diamond cubic silicon [Fd-3m, #227], nitrogen–zinc complex (N_{Si}–Zn_{Si}), spin-polarized, total moment 1 μB at charge state 0 and 0 μB at charge state -1 by HISS (remark: such values missed their lab check) => vertical emission energy if radiative (electron capture at charge 0) 0.85 eV, vertical photoionization energy (electron release from charge -1) 1.23 eV, vertical emission energy if radiative (hole capture at charge -1) 0.20 eV, vertical photoionization energy (hole release from charge 0) 0.57 eV